DFT results

PBEsol gives fcc tin (remark: doubtful: the k-mesh, or the interpolation on it, may be too coarse) an energy relative to the I4/mmm structure of 15.02 meV/atom.
PBEsol gives tin selenide (SnSe) (P63mc, hexagonal) an energy relative to the I4/mmm structure of 105.4 meV/atom.
HSE06 predicts that Pt2CuZn (Pmmm) (remark: doubtful: it includes the strain energy of another functional's geometry) has an energy relative to the I4/mmm structure of 6.72 meV/atom.
SCAN gives calcium peroxide (CaO2) (I41/amd, tetragonal) (remark: doubtful: it includes the strain energy of another functional's geometry) an energy relative to the I4/mmm structure of 744.1 meV/atom.
PBEsol gives Mo6Ta (Fmmm, orthorhombic) (remark: doubtful) an energy relative to the I4/mmm structure of 32.10 meV/atom.
WC predicts that GaPu (R-3m, rhombohedral) (remark: not the ground state; doubtful: it includes the strain energy of another functional's geometry) has an energy relative to the I4/mmm structure of 231.6 meV/atom.
LDA predicts that Mo4Ta3 (R3m, rhombohedral) (remark: doubtful: it includes the strain energy of another functional's geometry) has an energy relative to the I4/mmm structure of 55.81 meV/atom.
WC gives Cu2PdSi (Amm2, orthorhombic) (remark: doubtful: it includes the strain energy of another functional's geometry) an energy relative to the I4/mmm structure of 20.85 meV/atom.
RPA@r²SCAN gives AgNi2Pb (P4/mmm, tetragonal) (remark: doubtful: it includes the strain energy of another functional's geometry) an energy relative to the I4/mmm structure of 52.10 meV/atom.
AM05 predicts that Pd2AgCu3 (Fddd) (remark: doubtful: it includes the strain energy of another functional's geometry) has an energy relative to the I4/mmm structure of 27.63 meV/atom.
OFR2 gives SrNi2Ga2 (Fddd) (remark: doubtful: it includes the strain energy of another functional's geometry) an energy relative to the I4/mmm structure of -16.09 meV/atom.
RPA@r²SCAN predicts that AuPd4 (Immm, orthorhombic) has an energy relative to the I4/mmm structure of -6.14 meV/atom.